BaPbHf2O6 [Pmm2], +1.6% uniaxial strain along [001] | MACE-MPA-0+D3(BJ) (machine-learned potential) | strain-induced change in total energy: 2.497 meV per atom | σ_uniaxial (tensile > 0): 3.269 GPa
Ni6FeMn [P4/mmm, No. 123], +1% equibiaxial strain in (001) | MEAM (force field) | strain-induced change in total energy: 1.667 meV per atom | mean biaxial stress (tension positive): 2.332 GPa